Simulation summary

| formula | space group | method | colour parameter L* | a* | yellowness (b*) | chroma in the CIE L*a*b* colour space |
|---|---|---|---|---|---|---|
| Ti2Rh2Sn | P4/mbm | r2SCAN | 81 | 0.00 | 2 | 2 |
| Sc2Ni2Zn3 | C2/m | r2SCAN | 80 | 2 | 5 | 5 |